DFT results

With perturbation theory (r2SCAN), we obtain for BaCdSnP2 (space group R-3m) (temperature: 600, bands: hse06, carriers: holes, doping: 19) an ion-clamped dielectric constant passed to AMSET of 14.5.